ZrSi2N4 (No. 6) / MACE-MPA-0 (machine-learned potential) / formation energy per atom: -1.00 eV/atom
TaNbMo2S8 (No. 6), -3.6% [010] uniaxial strain / r2SCAN+D3(BJ) / near-Fermi-level density of states (DOS, window half-width ≈ 0.4 eV): 0.462 states/eV per atom / energy relative to the unstrained structure: 16.93 meV/atom / uniaxial stress (+ tensile, − compressive): -8.377 GPa
Ge4SSeTe2 (No. 6) / rev-vdW-DF2 / electron effective mass: 0.18 m_0
Sb2SSeI2 (No. 11), -1.6% [001] uniaxial strain / PBE+D3(BJ) (remark: doubtful) / hole eff. mass (directional harmonic avg.): 0.632 m_0
K2AuNbO4 (No. 187) / MACE-MPA-0 (machine-learned potential) / formation energy per atom: -1.54 eV/atom
NbP (I41md) / GGA-PBEsol / average volume per atom: 15.5 Å^3/atom
MoPt2Si3 (Pmc21), -1.5% uniaxial strain along [001], other dimensions held / GGA-PBEsol / near-Fermi-level density of states (DOS, window half-width ≈ 0.4 eV): 0.202 states/eV per atom / energy relative to the unstrained structure: 4.289 meV/atom / uniaxial stress (+ tensile, − compressive): -6.195 GPa
K2TaNbO6 (No. 160) / GGA-PBE (remark: doubtful) / hole eff. mass (directional harmonic avg.): 1.670 m_0
CoMo (No. 221) / PW91 / near-Fermi-level density of states (DOS, window half-width ≈ 0.2 eV): 1.481 states/eV per atom / Fermi velocity averaged over the Fermi surface: 3.341 10⁵ m/s / spin polarization near EF: -19.34 % / maximum local spin moment: 1.494 μB
MgZnO2 (P3m1), P3m1 order with 50% unlike pairs / rigid-ion Morse (force field) / average volume per atom: 11.8 Å^3/atom
Li2GeMoO6 (No. 148), external pressure of 8 GPa / DFT-LDA / calculated direct gap Eg,dir: 2.749 eV
ZrSn3Se8 (R-3m), on the lattice of ZrSn3S8 / PET-OMAD-S (machine-learned potential) / bulk modulus B: 56 GPa
CoCuAl (No. 107), in the CoAgAl lattice / GGA-PBE (remark: doubtful) / near-Fermi-level density of states (DOS, window half-width ≈ 0.2 eV): 0.597 states/eV per atom
Fe2PtNi (R-3m) / vdW-DF-cx (remark: doubtful: it includes the strain energy of another functional's geometry) / formation energy per atom: 0.02 eV/atom
Mn2ZrSnO6 (R3) / MACE-MPA-0 (machine-learned potential) (remark: without LO-TO splitting) / highest optical phonon frequency at Γ: 667 cm-1
MgIr2O4 (No. 227) / GGA-PBE (remark: doubtful) / hole eff. mass (directional harmonic avg.): 6.115 m_0
Pt2Cu (I4/mmm), on the lattice of Co2Cu / WC / near-Fermi-level density of states (DOS, window half-width ≈ 0.2 eV): 0.921 states/eV per atom / Fermi velocity averaged over the Fermi surface: 4.530 10⁵ m/s
Ba2La2Mn4O11 (No. 65) / r²SCAN / net spin moment: 0.84 μB/atom
wurtzite zinc monosulfide (No. 186), uniaxial strain ∥ [1-100]: +3%, transverse dimensions constant / HSE06@PBE / calculated direct gap Eg,dir: 3.027 eV; vs experiment: unstrained ZnS (2H, P63mc): band gap 3.91 eV (2 K, gap at Gamma)
Ge4Si3C (P3m1) / GGA-PBEsol / near-Fermi-level density of states (DOS, window half-width ≈ 0.2 eV): 0.074 states/eV per atom
KCaCO3F (No. 187), under biaxial strain of -1% in the (0001) plane / r²SCAN (remark: doubtful) / hole eff. mass (directional harmonic avg.): 1.460 m_0
Fe3Co3Pt2 (No. 47), uniaxial strain ∥ [100]: +2.25%, transverse dimensions constant / rSCAN / near-Fermi-level density of states (DOS, window half-width ≈ 0.2 eV): 0.740 states/eV per atom / spin polarization near EF: -63.97 % / maximum local spin moment: 3.077 μB
Ca2Si3C (No. 155) / r²SCAN / near-Fermi-level density of states (DOS, window half-width ≈ 0.4 eV): 0.246 states/eV per atom
anti-K2NiF4-type Sr4Sb2O / GGA-PBE / hole eff. mass (directional harmonic avg.): 0.268 m_0 / G_Hill: 27.65 GPa / VRH Young's modulus: 67.81 GPa / elastic constant C11: 85.87 GPa / elastic constant C12: 19.73 GPa